Compound  Case  Functional  Remark  Polarisation switching barrier [meV per formula unit]
polar orthorhombic (Pca21) ZrO2 with Sc on 6.25% of the cation sites and compensating vacancies on 1.56% of the O sites  (001) film at -2% biaxial strain, one quasi-random Zr30Sc2O63 cell, uniform polarization reversal with oxygen crossing the cation planes, through Pbcm  r2SCAN+rVV10  not checked against measurements; the band's highest image may be no saddle  119.1